PBEsol gives Ga3Al3N5P in Pmm2, orthorhombic a reflectivity at 589 nm of 18.99 %, a refractive index at 589 nm of 2.540, an optical extinction coefficient at a wavelength of 589 nm of 0.103, a refractive index at 193 nm of 2.481 and an optical extinction coefficient at a wavelength of 193 nm of 1.957.
PBEsol predicts that FeCu3F7 in Cmmm, orthorhombic (remark: doubtful: the cells may be in different spin or electronic states, so their differences needn't come from the stated change) has a reflectivity at 589 nm of 4.104 %, a refractive index at 589 nm of 1.436, an optical extinction coefficient at a wavelength of 589 nm of 0.236, a refractive index at 193 nm of 1.653 and an optical extinction coefficient at a wavelength of 193 nm of 0.532.
r2SCAN+D3(BJ) predicts that 1T-TiSe2 (uniaxial strain ∥ [1-100]: +1.5%, transverse dimensions constant) has a reflectivity at 589 nm of 39.74 %, a refractive index at 589 nm of 2.062, an optical extinction coefficient at a wavelength of 589 nm of 2.077, a refractive index at 193 nm of 1.003 and an optical extinction coefficient at a wavelength of 193 nm of 1.605. In the lab, unstrained TiSe2 (P-3m1) shows a refractive index of 5.92.
PBEsol gives Mo6CoMn2Ni3 in P4mm, tetragonal a reflectivity at 589 nm of 64.74 %, a refractive index at 589 nm of 3.633, an optical extinction coefficient at a wavelength of 589 nm of 4.444, a refractive index at 193 nm of 0.825 and an optical extinction coefficient at a wavelength of 193 nm of 2.533.
PBEsol gives SrMgZnSb2 in Cmc2_1, orthorhombic a reflectivity at 589 nm of 53.67 %, a refractive index at 589 nm of 5.617, an optical extinction coefficient at a wavelength of 589 nm of 2.171, a refractive index at 193 nm of 0.642 and an optical extinction coefficient at a wavelength of 193 nm of 2.026.
PBEsol gives CaW2O6 in P-31m a reflectivity at 589 nm of 8.410 %, a refractive index at 589 nm of 1.817, an optical extinction coefficient at a wavelength of 589 nm of 0.022, a refractive index at 193 nm of 1.864 and an optical extinction coefficient at a wavelength of 193 nm of 0.631.
HSE06+BSE predicts that Sr2MgAsPO8 in R3m, rhombohedral has a reflectivity at 589 nm of 8.343 % and a refractive index at 589 nm of 1.812.
r²SCAN predicts that Cs2TiF2I4 in C2/m, monoclinic has a reflectivity at 589 nm of 9.131 %, a refractive index at 589 nm of 1.852, an optical extinction coefficient at a wavelength of 589 nm of 0.137, a refractive index at 193 nm of 2.247 and an optical extinction coefficient at a wavelength of 193 nm of 0.879.
PBEsol predicts that Ti2Co3Ni2Al3 in P4mm, tetragonal (at 6 GPa) has a reflectivity at 589 nm of 50.01 %, a refractive index at 589 nm of 3.115, an optical extinction coefficient at a wavelength of 589 nm of 2.827, a refractive index at 193 nm of 1.577 and an optical extinction coefficient at a wavelength of 193 nm of 2.291.
rSCAN predicts that TaMoN in P4/nmm, tetragonal (+2% uniaxial strain parallel to [001]) has a reflectivity at 589 nm of 51.41 %, a refractive index at 589 nm of 3.628, an optical extinction coefficient at a wavelength of 589 nm of 2.906, a refractive index at 193 nm of 1.488 and an optical extinction coefficient at a wavelength of 193 nm of 2.649.
LAK gives W5V3 in Cmmm, orthorhombic a reflectivity at 589 nm of 57.56 %, a refractive index at 589 nm of 3.540, a refractive index at 193 nm of 1.329 and an optical extinction coefficient at a wavelength of 193 nm of 3.328.
TPSS predicts that ZrTaNb in P3m1, trigonal (ε_biax = -3.6% in the (0001) plane) has a reflectivity at 589 nm of 58.48 %, a refractive index at 589 nm of 2.412, an optical extinction coefficient at a wavelength of 589 nm of 3.405, a refractive index at 193 nm of 0.961 and an optical extinction coefficient at a wavelength of 193 nm of 2.834.
PBEsol gives AgCu2Cl4 in P-42m (at 1 GPa) a reflectivity at 589 nm of 6.242 %, a refractive index at 589 nm of 1.651, an optical extinction coefficient at a wavelength of 589 nm of 0.127, a refractive index at 193 nm of 2.318 and an optical extinction coefficient at a wavelength of 193 nm of 0.535.
revTPSS gives ScNiNS in P4/mmm, tetragonal a reflectivity at 589 nm of 40.48 %, a refractive index at 589 nm of 1.421, an optical extinction coefficient at a wavelength of 589 nm of 1.921, a refractive index at 193 nm of 1.720 and an optical extinction coefficient at a wavelength of 193 nm of 1.548.
r²SCAN predicts that VMo3 in Fm-3m, cubic (at 5 GPa) has a reflectivity at 589 nm of 59.86 %, a refractive index at 589 nm of 3.777, an optical extinction coefficient at a wavelength of 589 nm of 3.849, a refractive index at 193 nm of 0.886 and an optical extinction coefficient at a wavelength of 193 nm of 3.292.
r²SCAN gives TaTi2Si3C6 in P3m1, trigonal a reflectivity at 589 nm of 35.50 %, a refractive index at 589 nm of 3.782, an optical extinction coefficient at a wavelength of 589 nm of 0.766, a refractive index at 193 nm of 1.837 and an optical extinction coefficient at a wavelength of 193 nm of 1.881.
TM predicts that Ir3Pb7 in Im-3m, cubic has a reflectivity at 589 nm of 58.03 %, a refractive index at 589 nm of 3.921, an optical extinction coefficient at a wavelength of 589 nm of 3.627, a refractive index at 193 nm of 0.852 and an optical extinction coefficient at a wavelength of 193 nm of 2.309.
r²SCAN gives Mo3PtB4 in Pmmm, orthorhombic (+0.5% uniaxial strain parallel to [100]) a reflectivity at 589 nm of 60.19 %, a refractive index at 589 nm of 3.163, an optical extinction coefficient at a wavelength of 589 nm of 3.802, a refractive index at 193 nm of 2.132 and an optical extinction coefficient at a wavelength of 193 nm of 2.301.
rMS-RPBEl gives zinc-blende CoN a reflectivity at 589 nm of 66.91 %, a refractive index at 589 nm of 2.540, an optical extinction coefficient at a wavelength of 589 nm of 4.263, a refractive index at 193 nm of 1.262 and an optical extinction coefficient at a wavelength of 193 nm of 1.656.
r²SCAN predicts that In3Au2P5 in P4/mmm, tetragonal has a reflectivity at 589 nm of 55.10 %, an optical extinction coefficient at a wavelength of 589 nm of 3.165 and a refractive index at 193 nm of 1.095.
TM gives CrRh2Pb in I4/mmm, tetragonal (+2% biaxial strain parallel to (001), zero out-of-plane strain) a reflectivity at 589 nm of 63.35 %, a refractive index at 589 nm of 3.335, an optical extinction coefficient at a wavelength of 589 nm of 4.196, a refractive index at 193 nm of 1.594 and an optical extinction coefficient at a wavelength of 193 nm of 2.186.
PBEsol predicts that AlBiS in Pnma, orthorhombic has a reflectivity at 589 nm of 34.27 %, a refractive index at 589 nm of 3.497, an optical extinction coefficient at a wavelength of 589 nm of 1.028, a refractive index at 193 nm of 1.355 and an optical extinction coefficient at a wavelength of 193 nm of 2.020.
PBEsol predicts that trirutile Ta2VO6 (remark: not the ground state) has a reflectivity at 589 nm of 12.23 %, a refractive index at 589 nm of 1.716 and a refractive index at 193 nm of 2.047.
PBEsol predicts that KBiN2 in Fd-3m, cubic (in the KTaN2 lattice) has a reflectivity at 589 nm of 25.64 %, a refractive index at 589 nm of 2.105, an optical extinction coefficient at a wavelength of 589 nm of 1.297, a refractive index at 193 nm of 1.790 and an optical extinction coefficient at a wavelength of 193 nm of 1.194.